| compound | space group | system | method | remark | result |
|---|---|---|---|---|---|
| Ba$_{3}$Au | R-3m | (11-20) surface, thickness t = 9.2 Å | PET-OMAD-S (machine-learned potential) | - | surface energy σ 0.31 J/m2 |
| Pt8PdCu2 | C2/m | (100) surface, 13.4 Å film | PET-OMAD-S (machine-learned potential) | - | surface energy σ 2.03 J/m2 |
| Sn$_{7}$C | P-43m | - | HISS | - | mean density of states in a window of roughly ±0.4 eV centred on E$_{F}$ 0.210 states/eV per atom |
| MgLaAu4Zn2 | R-3m | - | HSE06 hybrid DFT | - | mean density of states in a window of roughly ±0.2 eV centred on E$_{F}$ 0.378 states/eV per atom |
| Li4BaBi2 | R-3m | - | GGA-PBEsol | - | calculated E$_{g}$ (direct) 0.721 eV |
| Ti$_{3}$AlC | R-3m | Se dopant on a C site, 1/7 substitution | r2SCAN meta-GGA | - | substitution energy 3.18 eV |
| LaNiO$_{6}$I | P312 | - | SOGGA | - | average electron effective mass 2.14 m_0 |
| Cd$_{4}$HgS$_{4}$Se | Imm2 | (010) surface, thickness t = 6.3 Å | HISS | doubtful: it includes the strain energy of another functional's geometry | surface energy σ 0.42 J/m2 |
| Li$_{4}$ZnN$_{2}$ | R-3m | - | HSE06 hybrid DFT | - | calculated E$_{g}$ (direct) 3.110 eV |
| V8N | P42/mnm | - | r2SCAN meta-GGA | - | cell length a 8.675 Å; unit cell dimension c 2.962 Å; volumetric mass density 6.281 g/cm3; average nearest-neighbor distance 2.196 Å; shortest interatomic contact 1.927 Å |
| AgCd2AlS4 | I-42m | (100) surface, 14.3 Å film | HSE06 hybrid DFT | - | average nearest-neighbor distance 2.340 Å; height difference between the highest and lowest nuclei in the film 14.69 Å; shortest interatomic contact 2.193 Å |
| ordered Sn$_{1.5}$Si$_{0.5}$C | P1 | - | r2SCAN meta-GGA | - | average volume per atom 19.4 Å^3/atom |